Calculated properties

outward diffusion of N at the Mo(111) surface, the most weakly bound atom of an adsorbed layer of 5.8 N atoms/nm² (3 per cell), with the others left on the surface, from its most stable site up to 2.15 Å deep to that on the surface; rev-vdW-DF2 + harmonic transition-state theory (remark: not checked against measurements); common logarithm of the first-order rate constant (s⁻¹) at 200 °C -1.7; common logarithm of the first-order rate constant (s⁻¹) at 300 °C 0.9; common logarithm of the first-order rate constant (s⁻¹) at 400 °C 2.7